Simulation summary

r2SCAN+rVV10 predicts that the Nb(110) surface carrying 3.3 adsorbed oxygen atoms per nm², with no termination before adsorption (simulation cell with a 0.92 nm² cross-section parallel to the surface) (remark: from a provisional projection) has an initial-state average ICOHP of the back bonds to Nb left unbroken, for surface Nb that gains 1 added O neighbors of -2.13 eV and a mean ICOHP of the intact Nb–Nb back bonds after modification, for surface Nb bonded to 1 added O of -1.90 eV.